Computed values

When Mg3 Pt1 Se2 Te2 (Pmmm) is calculated with PET-OMat-S (machine-learned potential) (remark: without LO-TO splitting), the highest Γ-point phonon frequency is 267 cm-1. When Rh3Ge (Pm-3m) is calculated with DFT (PBE) (remark: without LO-TO splitting), the highest Γ-point phonon frequency is 222 cm-1.